DFT results

Si substituting for Hf at the (101) twin boundary in monoclinic HfO2, substituting on the most open Hf site, charge 0, one solute atom per 0.82 nm² by r²SCAN (remark: not checked against measurements) → impurity segregation energy with respect to a substitutional lattice site in bulk HfO2 (negative if bound) -0.95 eV